According to r2SCAN+rVV10, the etch step (*O)2SiF2 + HF(g) + NH3(g) → (*O)SiF3 + *OH + NH3(g) (HF breaking the Si-O back bond, with NH3 as the proton's relay; once the site has reacted with 2 HF) on α-quartz SiO<sub>2</sub>(0001), fully dehydroxylated, Si–O–Si bridged (lateral cell size: 1.44 nm²) (remark: not checked against measurements; a better way to the gas may need less) has a desorption energy E<sub>des</sub> of the volatile product of 0.82 eV. At the LAK on r2SCAN geometries level, a Zn atom (bonded to 4 O; 3.34 Å from the defect) at an O vacancy (charge 0; the missing O was bonded to 1 Ga and 3 Zn; nearest metals Ga at 1.5 Å, Zn at 1.6 Å, Zn at 2.7 Å, Zn at 2.8 Å and Zn at 3.1 Å) in amorphous Ga-Zn oxide (Ga:Zn = 1:5) (remark: such values missed their lab check; a learned potential made the glass) shows a nuclear quadrupole coupling constant C_Q of ⁶⁷Zn of -17.5 MHz. According to r2SCAN on r2SCAN+rVV10 geometries, a Cl atom (bonded to Al, and to Ga of the surface; one of 2 alike) of intact adsorbed AlCl3 on GaN(10-10) (clean surface) (surface coverage 1.01 nm⁻²) (remark: at best metastable, as a reacted form is lower) has a net Bader charge of the chlorine atom in the ground state of -0.71 e, a Bader charge of Cl with the core hole (hole charge included) of 0.00 e and a Bader electron gain ΔN of the adsorbate in response to core ionization (overestimates the transferred charge) of 0.25. At the r2SCAN+rVV10 on rev-vdW-DF2 geometries level, an ordered monolayer of the phosphonic acid C12H11O3P (R-PO(OH)2 → RPO3H* + ½ H2, R = biphenyl-4-yl) on clean Pt(111) (1-molecule cell, 3.75 molecules/nm²) (remark: this kind of calculation missed its lab check; such changes were mostly too negative) shows a work function shift ΔΦ on coating of -2.01 eV. According to PBEsol on HSE06 geometries, vanadium at an interstitial site in diamond-cubic Ge (space group Fd-3m) (at the measured lattice, charge +1, spin 2, about Td symmetry, nucleus: Ge with 4 Ge at 2.43 to 2.51 Å and 1 V at 2.57 Å, 2.57 Å from the atom with the most spin, mean of 4 alike) (remark: not a gapped ground state in this method) has a net unpaired spin inside the atomic Voronoi polyhedron of 0.048 electrons. According to GGA-PBEsol, Nb randomly substituted for Cu in Cu (space group Fm-3m) (c = 12.0/100 per lattice site) has a closest Nb···Nb contact of 2.52 Å, a minimum Nb–Cu nearest-neighbor distance of 2.54 Å and a closest Cu···Cu contact of 2.40 Å. At the GGA-PBEsol level, a single Mo adatom on bare monoclinic WO3(001) (unreacted with the surface) (remark: the same calculation in r2SCAN+rVV10 missed its lab check; an atom lies within the surface; rests on an intact structure that is metastable against reacting with the surface) shows an adatom binding energy E<sub>b</sub>, free-atom reference (positive = bound) of 5.91 eV. According to r2SCAN+rVV10, a bilayer of PtSSe (S-Pt-Se from the bottom) with its upper layer shifted 5/6 of the cell's long diagonal from AbC CaB stacking (stacking written bottom to top (capitals = anions), AbC AbC at 1/3) (remark: not checked against measurements) has a stacking energy relative to AbC AbC of 72.14 meV per unit cell, a distance from the top atomic plane of the lower layer to the bottom atomic plane of the upper layer of 3.452 Å and an electrostatic potential step Δφ across the slab (vacuum above minus below) of 1329.3 mV. According to HSE, an Ag substitutional on Ge (Ag<sub>Ge</sub>) in α-quartz GeO<sub>2</sub> (space group P3<sub>1</sub>21) (chemical potentials referenced to the elemental phases) (remark: not checked against measurements) has a formation energy ΔE<sub>f</sub> with the Fermi level at the center of the bandgap of 9.07 eV, a lowest-formation-energy charge state at midgap of -1 e, a formation energy at the VBM for charge state +1 of 7.15 eV, a formation energy at the VBM for charge state -1 of 11.86 eV, a formation energy at the VBM for charge state -2 of 16.11 eV and a formation energy at the VBM for charge state -3 of 21.25 eV. At the HISS level, a C substitutional on Si (C<sub>Si</sub>) in beta-Si<sub>3</sub>N<sub>4</sub> (total magnetic moment 1 μB for q = +1 and 0 μB for q = 0) (remark: such values missed their lab check) shows a vertical emission energy for radiative capture of an electron by the defect in charge state +1 of 3.86 eV and a vertical hole photoionization energy of the defect in charge state +1 of 2.76 eV. At the r2SCAN+rVV10 level, CaTiO<sub>3</sub> perovskite (2 Bi_Ca + 1 Ca vacancy per 8 f.u.) (min-energy config. found, stress = 0, SG Pm, axes a<sub>pc</sub> ≤ b<sub>pc</sub> ≤ c<sub>pc</sub>) (remark: not checked against measurements) shows a lattice constant a of 3.819 Å, a lattice parameter b of 3.820 Å, a lattice parameter c of 3.837 Å and a volume per f.u. of 55.98 Å3. According to r2SCAN ΔSCF on HSE06 geometries, a Si atom (bonded to 4 O at 1.60 to 1.65 Å; 3.0 Å from the defect's centre; 1.0 Å into the amorphous SiO2 from the interface) at an O vacancy with 2 La in place of Hf and Zr beside it (charge 0; 0.8 Å into the orthorhombic Hf0.5Zr0.5O2 from the interface) in a stack of (100)-oriented orthorhombic Hf<sub>0.5</sub>Zr<sub>0.5</sub>O<sub>2</sub> on amorphous SiO<sub>2</sub> (remark: atoms' shifts narrowly missed their lab check; one small model of the interface; the alloy is an ordered stand-in; includes a wider rearrangement of the stack; atoms move off their sites; the frozen core made Si's shifts 12% too large in test molecules) has an E<sub>B</sub> − ⟨E<sub>B</sub>⟩ for Si 2p (average taken inside the amorphous SiO<sub>2</sub> without the defect) of 0.43 eV.